BaBOF3 (P21/c), Se substituting for F (site 2 of 3), 1 in 24 by HSE06 (remark: doubtful: two programs disagree under PBEsol) => largest on-site spin moment 0.763 Bohr magnetons
La2MnNiO6 (P21/c) by HSE06 => largest on-site spin moment 2.822 Bohr magnetons; vs measured: La2MnNiO6 (double perovskite): ordered moment = 3 μB (ceramic, for Mn, neutron diffraction)
CoAs$_2$O$_6$(11$\bar{2}$0) (P$\bar{3}$1m), 4.8 Å film by HISS (remark: not the ground state) => largest on-site spin moment 2.687 Bohr magnetons
FeBi$_2$SnO$_6$(010) (P2$_1$/c), 9.0 Å film by HSE12s => largest on-site spin moment 3.566 Bohr magnetons
CrAlF$_6$(11$\bar{2}$0) (R$\bar{3}$), 5.0 Å film by HSE06 => largest on-site spin moment 2.430 Bohr magnetons
Rb$_2$Co$_2$NiS$_4$(110) (Fmmm), 9.8 Å film by r2SCAN => largest on-site spin moment 1.752 Bohr magnetons
wolframite-type ScTaO$_4$, H dopant on an O site (H$_\text{O}$) (next to 2 Sc and 1 Ta), 1 in 16 by PBEsol (remark: doubtful: two programs disagree under PBEsol) => largest on-site spin moment 0.282 Bohr magnetons
scheelite-type YVO$_4$, neutral vanadium antisite on the Y site, 24-atom cell by r2SCANh (remark: doubtful: differences from other cells or methods may come from unequal k-meshes, smearings or other settings) => largest on-site spin moment 1.629 Bohr magnetons
KIrF$_6$(11$\bar{2}$0) (R$\bar{3}$m), 7.6 Å film by LDA => largest on-site spin moment 1.151 Bohr magnetons
wurtz-stannite AgCd$_2$GaS$_4$, Bi dopant on a S site (Bi$_\text{S}$) (site 3 of 3), 1 in 16 by HISS (remark: doubtful: differences from other cells or methods may come from unequal k-meshes, smearings or other settings) => largest on-site spin moment 0.275 Bohr magnetons
MgMnSe$_2$ (P$\bar{4}$m2) by r2SCAN => largest on-site spin moment 4.343 Bohr magnetons
RbCrSe2 (P-3m1), (11-20) surface, 7.6 Å film by HSE06 => largest on-site spin moment 3.284 Bohr magnetons
Cs2NaCrF6 (Fm-3m), (110) surface, 9.2 Å film by HSE06 => largest on-site spin moment 2.588 Bohr magnetons
orthorhombic BaVS$_3$ by HSE06 => largest on-site spin moment 1.071 Bohr magnetons
NaNiAsO$_4$ (P$\bar{1}$) by LDA => largest on-site spin moment 1.543 Bohr magnetons
T′-La2CuO4 (I4/mmm), Re substituting for Cu, 1 in 5 by r2SCAN (remark: doubtful) => largest on-site spin moment 0.455 Bohr magnetons
Ti$_3$CrTe$_8$ (R$\bar{3}$m) by HSE06 => largest on-site spin moment 3.308 Bohr magnetons
K3ReH6 (Fm-3m) by PBEsol => largest on-site spin moment 1.784 Bohr magnetons
HfCrS2Te2 (P2/m) by r2SCAN+rVV10 => largest on-site spin moment 2.956 Bohr magnetons
monoclinic ZnMoO$_4$, Ge dopant on an O site (Ge$_\text{O}$) (2-fold site), 6.25% Ge by r2SCAN+D3(BJ) (remark: doubtful: differences from other cells or methods may come from unequal k-meshes, smearings or other settings) => largest on-site spin moment 1.096 Bohr magnetons
CsVSSe$_2$(100) (P$\bar{1}$), 10.9 Å film by r2SCAN+rVV10 => largest on-site spin moment 1.369 Bohr magnetons
Y$_6$CoBr$_{10}$ (P$\bar{1}$) by r2SCAN+rVV10 => largest on-site spin moment 0.388 Bohr magnetons
AgLiMnAsTe$_4$ (I$\bar{4}$) by HSE06 => largest on-site spin moment 4.287 Bohr magnetons
Cs4IrO4 (C2/m), (010) surface, 13.3 Å film by PBEsol => largest on-site spin moment 1.069 Bohr magnetons
alpha-PbO2-type SnO2 (Pbcn), Ru substituting for Sn, 1 in 8 by r2SCAN+D3(BJ) (remark: doubtful: differences from other cells or methods may come from unequal k-meshes, smearings or other settings) => largest on-site spin moment 1.306 Bohr magnetons
NiC4N2H8O4 (C2/m) by r2SCAN => largest on-site spin moment 1.677 Bohr magnetons
VPtS2Se2 (C2/m), sheet, 1 layer by HSE06+D3(BJ) => largest on-site spin moment 1.329 Bohr magnetons
Na2CrF4 (P21/c), (010) surface, 14.0 Å film by PBEsol+SOC => largest on-site spin moment 3.640 Bohr magnetons, largest orbital moment magnitude on any atom 0.031 Bohr magnetons
lime (CaO), Re dopant on a Ca site (Re$_\text{Ca}$), 1 in 16 by PBEsol (remark: doubtful: differences from other cells or methods may come from unequal k-meshes, smearings or other settings) => largest on-site spin moment 0.661 Bohr magnetons
PrAlH$_6$ (R$\bar{3}$m) by r2SCAN => largest on-site spin moment 1.829 Bohr magnetons
Bi3InTe6 (Cm), Zr substituting for Bi (site 3 of 3), 1 in 9 by MS0 => largest on-site spin moment 0.066 Bohr magnetons
V$_2$CGe(11$\bar{2}$0) (R3m), 7.4 Å film by r2SCAN (remark: doubtful) => largest on-site spin moment 0.985 Bohr magnetons